First-principles data

| Formula | Symmetry | Theory | Remark | Highest Γ-point phonon frequency [cm⁻¹] |
|---|---|---|---|---|
| NiPd2Si4 | C2/m | MACE-MPA-0 (machine-learned potential) | without LO-TO splitting | 337 |